{"compound": "RhSr2BaO5(100) surface", "space_group": "Immm", "system": "film thickness 7.6 Å", "method": "HSE06", "electron affinity [eV]": 2.58}
{"compound": "PtGe2 (platinum digermanide)", "space_group": "Pnnm", "system": "(110) slab, film thickness 12.7 Å", "method": "r2SCAN", "average nearest-neighbor distance [Å]": 2.502, "separation of the film's two opposite outermost atomic planes [Å]": 11.03, "smallest interatomic separation [Å]": 2.455}
{"compound": "Ag2Bi2O2SSe", "space_group": "P4mm", "system": "P substituting for Se, 1 in 4", "method": "r2SCAN+D3(BJ)", "computed maximum bandgap in the neighbourhood of the Fermi energy [eV]": 0.407, "computed HOMO-LUMO gap [eV]": 0.000}
{"compound": "CuPd6Fe2", "space_group": "Fmmm", "method": "PET-OMat-S (machine-learned potential)", "mean atomic volume [A^3/atom]": 14.4}
{"compound": "CoPt3", "space_group": "I4/mmm", "method": "MACE-MPA-0 (machine-learned potential)", "formation enthalpy [eV/atom]": -0.05}
{"compound": "scheelite-type scandium vanadate(001) surface", "system": "film thickness 7.9 Å", "method": "r2SCAN+D3(BJ)", "VBM depth below vacuum [eV]": 8.14}
{"compound": "KNa2Au3P2", "space_group": "R-3m", "method": "vdW-DF-cx", "orientationally averaged effective hole mass (harmonic average) [m0]": 0.208}
{"compound": "K4MnCl6", "space_group": "Im-3m", "method": "mTASK", "maximum local spin moment [μ_B]": 4.677}
{"compound": "Rh2BaP2", "space_group": "I4/mmm", "system": "neutral barium vacancy, pure-element reservoirs, 25-atom supercell", "method": "vdW-DF3-opt1", "remark": "doubtful: it includes the strain energy of another functional's geometry", "formation energy [eV]": 2.71}
{"compound": "InFe2Nb(110) surface", "space_group": "Fm-3m", "system": "film thickness 4.3 Å", "method": "r2SCAN", "WF [eV]": 4.42}
{"compound": "Al12Mo", "space_group": "Im-3", "method": "HSE06", "remark": "doubtful", "electronic density of states near the Fermi level (within about 0.4 eV) [states/eV per atom]": 0.250}
{"compound": "B2 PdCu", "space_group": "Pm-3m", "system": "Mg substituting for Pd, 25% Mg", "method": "optB88-vdW", "electronic density of states near the Fermi level (within about 0.4 eV) [states/eV per atom]": 0.327}